Calculated properties

formula	space group	case	method	remark	result
TiN(111) with a complete NH monolayer at the would-be N positions	-	Si atom (in C4H13N2Si; bonded to H and 2 N, and to N of the surface) of the adsorbed product of the step N-H* + SiH(NMe2)3 → N-SiH(NMe2)2* + HNMe2, coverage 1.08 per nm²	r2SCAN on r2SCAN+rVV10 geometries	an idealized termination; the product may have lower forms; the hole is probably overscreened in this small cell	Bader charge of Si (with the core hole, counting its charge) 2.68 e; adsorbate's gain of Bader electrons with the core hole (which overstates the charge transfer) 0.61
fluorinated wurtzite ZnO (0001) surface carrying 5.6 bridging F atoms per nm²	-	etch step *ZnF + HCl(g) → *ZnF-Cl + H (on 1 F), where Cl is shared with Zn (HCl splitting its H-Cl bond), at a site with one Zn that starts bonded to O at 1.93, O at 1.93, O at 1.94 and F at 2.07 Å, 1.08 nm² cell	HSE06-D3(BJ)//r2SCAN+rVV10	not checked against measurements; the polar slab has an unscreened field	reaction energy (from the separated reactants to the product) -1.20 eV
Si vacancy near the interface of a Hf0.5Zr0.5O2/SiO2 stack on Si(001)	-	1.7 Å into the Si from interface 1, the upper (001) face of Si against SiO2, at a site bonded to 4 Si	TASK	one site in one model; one charge is only metastable; the defect moves or rebonds away from this site; includes a wider rearrangement of the stack; the same calculation in HSE06 missed its lab check	transition level above valence band of Si (+2/0) -0.43 eV
rutile GeO2	P42/mnm	Al on Ge's site next to Al on Ge's site, charge -1, spin 1/2, about Cs symmetry, nucleus: O with 2 Ge at 1.86 to 1.87 Å and 1 Al at 1.87 Å, 2.65 Å from the atom with the most spin, mean of 2 alike	DD-PBE0 on HSE06 geometries	-	isotropic ¹⁷O hyperfine coupling a -3.14 MHz; axial ¹⁷O hyperfine coupling b (A∥ = a + 2b) -4.44 MHz; quadrupole coupling eQVzz/h of ¹⁷O 6.34 MHz; net spin on the atom (in its Voronoi cell) 0.022 electrons
Si0.5Ge0.5(001)-(2×1) at the Si in-plane lattice parameter (ε = −2.0%), otherwise clean	-	reaction SiHCl* → SiCl* + H* (decomposition of an adsorbed fragment; the group's H moves to a surface Si atom that is two bonds from its site) bridging the two atoms of one dimer (Si and Si), 2.36 nm² cell	rev-vdW-DF2//r2SCAN+rVV10	not checked against measurements; one random arrangement of the alloy	reaction energy 0.02 eV
amorphous InGaZnO_x (In/Ga/Zn molar ratio 1/2/1)	-	O atom (bonded to 2 Ga and 1 Zn; 3.13 Å from the defect) at an O vacancy (charge +2; the missing O was bonded to 2 In and 1 Ga; nearest metals Ga at 2.4 Å, In at 2.4 Å, In at 2.4 Å, Zn at 3.0 Å and In at 3.6 Å)	HSE06 on r2SCAN geometries	such values missed their lab check; a learned potential made the glass	quadrupole coupling C_Q of ¹⁷O -4.89 MHz
cubic Y2O3	Ia-3	Ca on Y's site next to Ge on Y's site, charge +1, spin 1/2, on the Y site with 6 O at a mean 2.28 Å and the Y site with 6 O at a mean 2.28 Å, about C1 symmetry, nucleus: Ge with 4 O at 1.79 to 1.82 Å, part of the defect, 2.93 Å from the atom with the most spin	r2SCAN on HSE06 geometries	-	quadrupole coupling eQVzz/h of ⁷³Ge 19.9 MHz; net spin on the atom (in its Voronoi cell) -0.004 electrons
3R-MoS2	R3m, #160	carbon interstitial	G₀W₀@r2SCAN + r2SCAN+rVV10 relaxation energies	a lower state may be missing; not converged with the cell's size; not checked against measurements	transition level above valence band (-1/-2) 1.13 eV
aq. Br2 oxidation of GeH2(OH)-SeGeH3 (Ge-Se bond, GeSe cluster model)	-	3 further explicit waters, etchant at 1 mol/L, multistep oxidation	ωB97M-V/C-PCM//B3LYP-D4	this method missed its lab check; no saddle was found, so a constrained structure stands in for it	Gibbs energy of the second transition state relative to the separated reactants (Ge-O forms, Ge-Se breaks and Br-Br breaks, 25 °C) 20.2 kJ/mol
wurtzite AlN	P6_3mc, #186	defect pair of sulfur incorporated on the nitrogen sublattice and sulfur incorporated on the nitrogen sublattice, in its lowest form at each charge	DD-r2SCAN	the pair may not be bound; its two charges lie on unlike sites or axes; not checked against measurements	transition level above valence band (+1/0) 5.76 eV; pressure coefficient of the transition level's height above the valence band (+1/0) 10 meV/GPa; pressure coefficient of the transition level's depth below the conduction band (+1/0) 34 meV/GPa
Al–N bond cleavage in Al(OH)F(H2O)-NHAl(OH)2(H2O) (a cluster model of AlN) by HF together with H3O⁺ in aqueous solution	-	3 further explicit waters, etchant at 1 mol/L, its parts already together, a path on which the metal first binds the new group	LC-ωPBE-D3(BJ)/SMD//B3LYP-D4	this method missed its lab check; the metal has fewer neighbors than in many solids, so may react far more easily than its film; the metal may hold too few waters; ωB97M-V's barriers on metals are below measured ones; forms with a further bridge, which can be much lower, were left out	Gibbs energy barrier at 25 °C (largest rise from the reactants or any minimum reached first) 56.2 kJ/mol; log10 of the Eyring rate per bond in s⁻¹ (25 °C, 1 mol/L of preassociated etchant) 2.9
amorphous InGaZnO_x (In/Ga/Zn molar ratio 2/3/1)	-	Ga atom (bonded to 4 O at 1.81 to 1.85 Å), defect-free, quenched sample 7	r2SCAN	such values missed their lab check; a learned potential made the glass	quadrupole coupling C_Q of ⁷¹Ga 17.1 MHz; field-gradient asymmetry η 0.33
amorphous HfO2 on amorphous InGaZn4O7	-	O vacancy with added N (charge +2; spin moment 1 μB; 0.6 Å into the amorphous HfO2 from the interface; nearest its centre are N at 0.0 Å, O at 1.4 Å and Ga at 2.0 Å) in a stack	PBEsol on HSE06 geometries	atoms' shifts narrowly missed their lab check; one small model of the interface; includes a wider rearrangement of the stack	initial-state O 1s binding-energy shift caused by the defect (one atom 2.8 Å from the defect's centre, the highest in value of 4 sorts there) 0.55 eV; initial-state Zn 2p binding-energy shift caused by the defect (one atom 3.0 Å from the defect's centre) 0.29 eV; initial-state Hf 4f binding-energy shift caused by the defect (one atom 3.0 Å from the defect's centre) 0.76 eV; initial-state O 1s binding-energy shift caused by the defect (one atom 3.0 Å from the defect's centre) 0.31 eV; initial-state O 1s binding-energy shift caused by the defect (one atom 3.1 Å from the defect's centre) 0.15 eV; initial-state Hf 4f binding-energy shift caused by the defect (one atom 3.1 Å from the defect's centre) 0.36 eV
GaN (P63mc) with Sn on 6.25% of the N sites (2.7×10²¹ cm⁻³)	-	periodic array of neutral dopants, at the undoped r2SCAN lattice, no spin-orbit coupling	HSE06 on r2SCAN geometries	not checked against measurements	computed band gap of the undoped host 3.199 eV; computed change in the band gap on doping (between the host-like band edges) 0.036 eV
quartz (SiO2)	P3_221, #154	defect pair of the hydrogen interstitial and carbon incorporated on the silicon sublattice, net spin 1 μB at charge 0 and 0 μB at charge -1, in a metastable form at charge 0	DD-r2SCAN	one charge is never the lowest (negative U); such values missed their lab check	vertical emission energy if radiative (electron capture at charge 0) 0.87 eV; vertical photoionization energy (electron release from charge -1) 6.68 eV; vertical emission energy if radiative (hole capture at charge -1) 3.90 eV; vertical photoionization energy (hole release from charge 0) 9.71 eV
protolytic elimination of HBr from TiBr2Cl2 + HCl to form TiBrCl3 in the gas phase	-	-	PBE0-D3(BJ)//ωB97X-D3(BJ)	the same calculation in ωB97M-V missed its lab check on activation energies	activation enthalpy at 298 K (from separated reactants, singlet path) 42.3 kJ/mol
a-Ga2O3	-	O atom (bonded to 3 Ga; 2.64 Å from the defect) at interstitial H (charge -1; as H on metal; nearest metals Ga at 1.6 Å, Ga at 2.0 Å, Ga at 3.1 Å, Ga at 3.6 Å and Ga at 3.6 Å)	r2SCAN	such values missed their lab check; a learned potential made the glass; usually not the lowest form at this charge	quadrupole coupling C_Q of ¹⁷O 6.13 MHz; field-gradient asymmetry η 0.53
OH-saturated 4H-SiC(0001), each outermost Si carrying one OH	-	ordered monolayer of the silanetriol C12H25F3O3Si (O-H* + R-Si(OH)3 → O-Si(OH)2R* + H2O, R = 12,12,12-trifluorododecyl), 3.49 molecules per nm², 2 per cell	r2SCAN+rVV10 on rev-vdW-DF2 geometries	not checked against measurements; on the hexagonally stacked one of this polytype's two terraces; the silanes aren't cross-linked	reaction energy per molecule (from the uncoated surface and the gas, negative if favourable) -1.42 eV
van der Waals heterostructure of monolayer PtSe2 on polar monolayer Al2Se3 (α-In2Se3 structure)	-	1×1 on 1×1 cells, the polar layer strained to fit, the polar layer's dipole away from PtSe2, which lies on its sixfold side	rev-vdW-DF2	not checked against measurements	electrostatic potential step (vacuum above minus below) -1.950 V
fluorinated monoclinic HfO2(-111) at a coverage of 18.3 F nm⁻²	-	recoil ejection of F from the surface, kick 25° from the outward normal at a random open azimuth to the F atom, which has 1 F-Hf bond to the surface and is outermost, 1.31 nm² cell at 0 K	PBEsol on r2SCAN geometries	not checked against measurements	frozen-atom removal energy (to take neutral F far away with every atom frozen) 7.45 eV
V_O near the a-La2O3/a-HfO2 interface	-	5.8 Å into the amorphous La2O3 from interface 2, at a site bonded to 4 La	TASK	one site in one model; shallow levels aren't counted; includes a wider rearrangement of the stack; a lower structure may be missing	stable charge with the Fermi level at the VBM of amorphous La2O3 2 e; stable charge with the Fermi level at the CBM of amorphous La2O3 0.00 e
gaseous GaMe(OiPr)	-	name: isopropoxo(methyl)gallium	G0W0@ωB97X-D3(BJ)//ωB97X-D3(BJ)	not checked against measurements	binding energy of occupied level 19 (counted from the highest, with levels of like energy grouped) 25.8 eV; binding energy of occupied level 20 (counted from the highest, with levels of like energy grouped) 25.8 eV; binding energy of occupied level 21 (counted from the highest, with levels of like energy grouped) 29.9 eV
reaction 13 AlH(CH3)2(g) + [NiCl2]2(g) → Ni2Al3(s) + 6 Al(CH3)3(g) + 4 Al(CH3)2Cl(g) + 13/2 H2(g)	-	-	rev-vdW-DF2	this method missed its lab check, putting depositions too far uphill	electronic reaction energy -15.55 eV; reaction free energy with each gas at 1 bar (200 °C) -15.17 eV; reaction free energy with each gas at 1 bar (300 °C) -15.16 eV; reaction free energy with each gas at 1 bar (400 °C) -15.15 eV
a free-standing (001) film of 6 cation layers cut from polar orthorhombic (Pca21) ZrO2	-	polar axis c, with 1 H2O taken up on each face per 27 Å² cell, faces named by its polarization as cut	PBEsol on r2SCAN+rVV10 geometries	not checked against measurements; the film left that phase as it relaxed, and what it became depends on the search; sensitive to the arrangement of H	vacuum level at the polarization's positive face minus that at its negative face -0.42 eV
the aqueous cleavage of the Si-C bond of SiH-CH2 at a corner of the cage Si4(CH2)6, whose other corners bear H (a cluster model of SiC) by water	-	3 further explicit waters, in pure water, associative path	r2SCAN-D4/SMD//B3LYP-D4	this method missed its lab check	Gibbs energy barrier at 25 °C (largest rise from the reactants or any minimum reached first) 208.7 kJ/mol; log10 of the Eyring rate per bond in s⁻¹ (25 °C, in pure water) -23.8
GeSe2 (amorphous)	-	reaction Ge-Se + HCl → Ge-Cl + H-Se of one molecule with one Ge-Se bond, at one 2.4 Å bond picked for a low product, with the attacked Ge bonded to 4 Se, and the leaving Se to 2 Ge at an angle of 79° to the bond	rev-vdW-DF2 on r2SCAN+rVV10 geometries	not checked against measurements; a learned potential made the glass	energy of the molecule beside the bond before it reacts (relative to the free gas and the empty glass) -0.44 eV
MoSi2	I4/mmm, #139	magnesium impurity atoms dissolved, rich limits set by the pure elements or spontaneous vacancies, ignoring other compounds	PBEsol on r2SCAN geometries	the same calculation in r2SCAN missed its lab check; may not be converged with the cell's size; this route is in doubt	equilibrium activation energy of diffusion by Si vacancies, from its most stable site (Mo-rich) 2.59 eV; equilibrium activation energy of diffusion by Si vacancies, from its most stable site (Si-rich) 3.49 eV
MoCl4 on CH3-precovered Mo(321) (7.2 CH3/nm²)	-	1.11 nm² cell	r2SCAN+rVV10//rev-vdW-DF2	the same calculation in rev-vdW-DF2 missed its lab check on clean surfaces; the layer rearranges into a higher form than its reference, and a lower one may exist; an adsorbed state may be short-lived; the search may have missed a lower arrangement of the layer	adsorption energy (negative if bound) -3.06 eV
NH4⁺-assisted cleavage by F⁻ of the Si–O bond in a Si(OH)F2-OSi(OH)3 cluster representing SiO2 in water	-	3 further explicit waters, etchant at 1 mol/L, its parts already together, an alternative to the lowest path found, associative path	PBE0-D3(BJ)/SMD//B3LYP-D4	this method missed its lab check	Gibbs energy barrier at 25 °C (largest rise from the reactants or any minimum reached first) 68.5 kJ/mol
hafnon (HfSiO4)	-	cerium incorporated on the hafnium sublattice	DD-RSH-CAM	this charge state isn't settled	distance from the Ce atom to its nearest neighbour, O (charge +2) 2.12 Å; displacement of the Ce atom from the lattice site (charge +2) 0.23 Å; distance from the Ce atom to its nearest neighbour, O (charge +1) 2.18 Å; displacement of the Ce atom from the lattice site (charge +1) 0.09 Å; distance from the Ce atom to its nearest neighbour, O (charge 0) 2.22 Å; displacement of the Ce atom from the lattice site (charge 0) 0.00 Å
Ga-on-Si substitution near the Si3N4/polar Al0.25Ga0.75N interfaces	-	1.9 Å into the amorphous Si3N4 from interface 1, the metal face, (0001), of Al0.25Ga0.75N against Si3N4, at a site bonded to 4 N	r2SCAN	one site in one model; a metastable level in HSE06; the glass itself may hold the carrier; the defect moves or rebonds away from this site; the same calculation in HSE06 missed its lab check	transition level above valence band of Al0.25Ga0.75N (0/-1) 0.74 eV
dissociation of adsorbed SiCl4 into adsorbed SiCl3 and adsorbed Cl on the Si-terminated (110) surface of Mo3Si precovered with 4.4 Cl per nm²	-	1.35 nm² cell	optB88-vdW//rev-vdW-DF2	not checked against measurements	reaction energy (each species adsorbed separately) -1.27 eV